Calculated properties

Formula & Case & Method & Remark & Result \\
\hline
Ge–H bond cleavage in Ge(OH)₃-H by HF₂⁻ in aqueous solution & 3 further explicit waters, etchant at 1 mol/L, associative path & ωB97M-V/C-PCM//B3LYP-D4 & this method missed its lab check; ωB97M-V's barriers for Ge and SiGe are far above those from measured etch rates & Gibbs energy barrier at 25 °C (largest rise from the reactants or any minimum reached first) 106.9 kJ/mol; log10 of the Eyring rate per bond in s⁻¹ (25 °C, 1 mol/L of etchant) -5.9 \\
CH₄* → CH₃* + H* on Pt(111) & - & rev-vdW-DF2 & this method missed its lab check & activation barrier from the adsorbed reactant 0.66 eV; energy of the transition state relative to the gas-phase reactant 0.51 eV \\
CH₃CH(CH₃)NCHCNC(CH₂)CH₂* → CH₃CH(CH₂)NCHCNC(CH₂)CH₂* + H* on Ni(111) & - & harmonic transition-state theory on rev-vdW-DF2 & this method missed its lab check on barriers & log10 of the forward rate constant in s⁻¹ (200 °C) 5.8; log10 of the forward rate constant in s⁻¹ (300 °C) 6.9; log10 of the forward rate constant in s⁻¹ (400 °C) 7.8; log10 of the backward rate constant in s⁻¹ (300 °C, per site at unit coverages) 7.6 \\
bare W(110) & reaction PhCOOH → C7H5O2* + H* (by O-H scission; PhCOOH = benzoic acid), 1.13 nm² cell, gas at 10 Pa & transition-state theory on rev-vdW-DF2//r²SCAN+rVV10 & this method missed its lab check on sticking probabilities & Arrhenius activation energy of the reaction from the adsorbed state (250 °C) 0.24 eV; log10 of the rate constant of the reaction from the adsorbed state in s⁻¹ (250 °C) 10.8; log10 of the reverse rate constant in s⁻¹ (250 °C) -2.1; log10 of the reaction probability per collision (250 °C) 0.0 \\